When Nb replacing Hf adjacent to Al replacing Hf in m-hafnia (charge -1, spin 1/2, about C1 symmetry, nucleus: Nb with 7 O at 2.02 to 2.25 Å, part of the defect and with the most spin) is calculated with DFT-HSE06 (remark: transition-metal guests' couplings missed their lab check; much of the isotropic part may be the PAW potential's error; the PAW potential put a test molecule's isotropic part far off; the orbital term is left out, and may be large), the isotropic hyperfine parameter a(⁹³Nb) is -254 MHz.